First-principles data

[r2SCAN+rVV10] H/Ge(100)-(2×1) at one H per dimer atom, reaction Ge-H* + Ru(EtCp)2 → Ge-Ru(EtCp)* + EtCpH (Ru(EtCp)2 = bis(ethylcyclopentadienyl)ruthenium), surface cell area 1.28 nm²: r(Ru–Ge) for the bond formed, product structure = 2.30 Å